First-principles data

compound	space group	system	theory	result
MnTe	Cmc2₁	ε_biax = -1.2% in the (100) plane	PBEsol+DMFT	largest persistent d-electron local moment in the paramagnet 4.748 Bohr magnetons; largest equal-time local magnetic moment of any d shell 4.774 Bohr magnetons
Nb₃VSe₂	P4mm	-	PBEsol+DMFT	largest persistent d-electron local moment in the paramagnet 0.187 Bohr magnetons; largest equal-time local magnetic moment of any d shell 1.841 Bohr magnetons; quasiparticle mass enhancement 1.158
HfTaNb	I4mm	-	PBEsol+DMFT	largest persistent d-electron local moment in the paramagnet 0.122 Bohr magnetons; largest equal-time local magnetic moment of any d shell 1.738 Bohr magnetons; quasiparticle mass enhancement 1.042
Ti₂InB₂	Cmmm	-	PBEsol+DMFT	largest persistent d-electron local moment in the paramagnet 0.082 Bohr magnetons; largest equal-time local magnetic moment of any d shell 1.595 Bohr magnetons; quasiparticle mass enhancement 1.128
Fe₂Al₃	P-3m1	at the lattice parameters of Fe₂Ga₃	PBEsol+DMFT	largest persistent d-electron local moment in the paramagnet 0.992 Bohr magnetons; largest equal-time local magnetic moment of any d shell 1.927 Bohr magnetons; quasiparticle mass enhancement 2.276
YCo₃B₂	P6/mmm	external pressure of 20 GPa	PBEsol+DMFT	largest persistent d-electron local moment in the paramagnet 0.107 Bohr magnetons; largest equal-time local magnetic moment of any d shell 1.396 Bohr magnetons; quasiparticle mass enhancement 1.281
Mo₄B₂SnGe	P-6m2	-	PBEsol+DMFT	largest persistent d-electron local moment in the paramagnet 0.084 Bohr magnetons; largest equal-time local magnetic moment of any d shell 1.744 Bohr magnetons; quasiparticle mass enhancement 1.097
VZn₇	Fm-3m	-	PBEsol+DMFT	largest persistent d-electron local moment in the paramagnet 1.398 Bohr magnetons; largest equal-time local magnetic moment of any d shell 2.442 Bohr magnetons; quasiparticle mass enhancement 2.205